First-principles data

Q: What does GFN1-xTB (tight binding) give for WMo₃S₄Se₄ (P3m1) (uniaxially strained by +3% along [112̄0], zero transverse strain) (remark: doubtful: it relaxed to a cell whose proportions differ from the given one's by over 8%)?
A: The E(ε) − E(0) is 7.293 meV atom⁻¹ and the applied uniaxial stress (σ > 0 for tension) is 4.060 GPa.

Q: What does DFT-PBE give for 2H-gallium antimonide?
A: The average volume per atom is 30.0 Å^3/atom.